Task: estimate the revPBE result for AlIn3 [Pm-3m].
Answer: mean atomic volume 26 A^3/atom